DFT results

PdNi2Zn (P4/mmm) / PET-OMat-S (machine-learned potential) / elastic constant C44: 81.34 GPa / Poisson's ratio (Hill average): 0.363 / longitudinal speed of sound in a polycrystal: 4.885 km/s / transverse speed of sound in a polycrystal: 2.267 km/s / elastic Debye temperature: 326.4 K
Ti2Ru2In (P4/mbm) / PET-OMat-S (machine-learned potential) / elastic constant C44: 22.73 GPa / Poisson's ratio (Hill average): 0.395 / longitudinal speed of sound in a polycrystal: 4.806 km/s / transverse speed of sound in a polycrystal: 2.001 km/s / elastic Debye temperature: 264.3 K